Calculated properties

- S⁻ + MoS₂⁺ ion-pair channel of gas-phase MoS₃ under electron impact: B2GP-PLYP-D3(BJ)//ωB97X-D3(BJ) (remark: not checked against measurements; the double hybrid and the other functionals disagree; spin-contaminated) thermodynamic energy threshold E_thr at 0 K 11.16 eV
- gas-phase dissociative ionization e⁻ + Fe(iPr-amd) → Fe + iPr-amd⁺ (rearranged) + 2 e⁻, iPr-amd: N,N'-diisopropylacetamidinato: PBE0-D3(BJ)//ωB97X-D3(BJ) (remark: not checked against measurements; a ground state's spin is unsure) thermodynamic energy threshold E_thr at 0 K 8.51 eV
- gas-phase DEA reaction AsH₂Cl + e⁻ → AsH₂⁻ + Cl: r2SCAN-D4//ωB97X-D3(BJ) (remark: not checked against measurements) thermodynamic energy threshold E_thr at 0 K 1.95 eV
- gas-phase dissociative electron attachment e⁻ + Sn(CH2SiMe3)Cl3 → SnCl3⁻ + CH2SiMe3: r2SCAN-D4//ωB97X-D3(BJ) (remark: not checked against measurements) thermodynamic energy threshold E_thr at 0 K -1.27 eV